First-principles data

r²SCAN predicts that YMg₄Rh₂ in P4₂/mnm, no. 136 has a small-sphere absorption in water over the 400–700 nm range of 19 μm²/μm³ and a small-sphere absorption in water over the 700–1350 nm range of 4.8 μm²/μm³. r²SCAN gives Ba₇Hf(BO₃)₆ in R3̄, no. 148 an elastic modulus c11 of 89.6 GPa, an elastic modulus c12 of 29.9 GPa, an elastic modulus c13 of 47.0 GPa, an elastic modulus c33 of 128 GPa, an elastic modulus c44 of 31.7 GPa and an elastic modulus c14 of -2.6 GPa. r²SCAN gives YMg₂Rh₄Sn in R3̄m, no. 166 a maximum ρλ over the transport axes of 24.9 ×10⁻¹⁶ Ω m². r²SCAN predicts that Cr₄GeS₈ in F4̄3m, no. 216 has a shear elastic modulus of 39.9 GPa, an elastic modulus of 98.8 GPa, a ν of 0.24, a crystal density of 3.71 g/cc, an incompressibility K of 63.3 GPa and a universal anisotropy index A^U of 0.18.